DFT results

Within DFT-PBE, ZnHg$_{2}$Te$_{3}$ [Imm2] is found to have an atomic volume of 34.3 Å³/atom.

Within rev-vdW-DF2, AlB$_{3}$N$_{4}$ [P-6m2] (at 8 GPa) is found to have an atomic volume of 8.4 Å³/atom.

HfSc$_{2}$BaO$_{6}$ [P4/mmm] was studied in MACE-MPA-0 (machine-learned potential), where its atomic volume equals 13.3 Å³/atom.

Within PBE+D3(BJ), AlCuCl$_{2}$Br$_{2}$ [Cm] (-2% uniaxial strain along [010]) is found to have an atomic volume of 23.0 Å³/atom.